DFT results

Within PET-OMat-S+D3(BJ) (machine-learned potential), C₉H₁₀P₂ (No. 4) (remark: doubtful: it relaxed to a cell whose proportions differ from the given one's by over 8%; without LO-TO splitting) is found to have a highest phonon wavenumber at q = 0 (without LO–TO splitting) of 3156 cm⁻¹. Within PET-OMat-S (machine-learned potential), W2Hf3C5 (R-3m) (remark: without LO-TO splitting) is found to have a highest phonon wavenumber at q = 0 (without LO–TO splitting) of 685 cm⁻¹. Within SevenNet-l3i5 (machine-learned potential), Ni₇Si (No. 225) (remark: without LO-TO splitting) is found to have a highest phonon wavenumber at q = 0 (without LO–TO splitting) of 310 cm⁻¹. dinickel silicide (No. 225) was studied in optB86b-vdW (remark: without LO-TO splitting), where its highest phonon wavenumber at q = 0 (without LO–TO splitting) equals 393 cm⁻¹. Within PET-OMat-S (machine-learned potential), Nb4Co3Ni3Ti2 (Pm) (remark: without LO-TO splitting) is found to have a highest phonon wavenumber at q = 0 (without LO–TO splitting) of 341 cm⁻¹. Within PET-MAD-S 1.6 (machine-learned potential), Mg₂Sc₆N (No. 225) (remark: without LO-TO splitting) is found to have a highest phonon wavenumber at q = 0 (without LO–TO splitting) of 464 cm⁻¹. Within MACE-MPA-0 (machine-learned potential), Ta3TiW2Pt2 (I4mm) (remark: without LO-TO splitting) is found to have a highest phonon wavenumber at q = 0 (without LO–TO splitting) of 236 cm⁻¹. CuPTe₃ (No. 36) was studied in PBEsol (remark: without LO-TO splitting), where its highest phonon wavenumber at q = 0 (without LO–TO splitting) equals 237 cm⁻¹. HgAt₂ (No. 122) was studied in PET-MAD-S 1.6 (machine-learned potential) (remark: without LO-TO splitting), where its highest phonon wavenumber at q = 0 (without LO–TO splitting) equals 99 cm⁻¹. Within PBEsol, ordered Cs₀.₅K₀.₅CaP (No. 99) (remark: without LO-TO splitting) is found to have a highest phonon wavenumber at q = 0 (without LO–TO splitting) of 248 cm⁻¹. DyCu₂Pb (No. 225) was studied in MACE-MPA-0 (machine-learned potential) (remark: without LO-TO splitting), where its highest phonon wavenumber at q = 0 (without LO–TO splitting) equals 128 cm⁻¹. Within PET-OMat-S+D3(BJ) (machine-learned potential), ordered WS₁.₅Te₀.₂₅Se₀.₂₅ (No. 1) (remark: without LO-TO splitting) is found to have a highest phonon wavenumber at q = 0 (without LO–TO splitting) of 418 cm⁻¹. Within PBEsol, PdPbS (No. 29) (remark: without LO-TO splitting) is found to have a highest phonon wavenumber at q = 0 (without LO–TO splitting) of 306 cm⁻¹. Within MACE-MPA-0 (machine-learned potential), Sr₂Ag₂CuO₂Se₂ (No. 139) (remark: without LO-TO splitting) is found to have a highest phonon wavenumber at q = 0 (without LO–TO splitting) of 412 cm⁻¹. Within SevenNet-0+D3(BJ) (machine-learned potential), Cs₂CdSe₂ (No. 72) (remark: without LO-TO splitting) is found to have a highest phonon wavenumber at q = 0 (without LO–TO splitting) of 151 cm⁻¹. CmCl₃ (No. 176) (+3.6% shear strain between [11-20] and [1-100]) was studied in PBEsol (remark: without LO-TO splitting), where its highest phonon wavenumber at q = 0 (without LO–TO splitting) equals 261 cm⁻¹.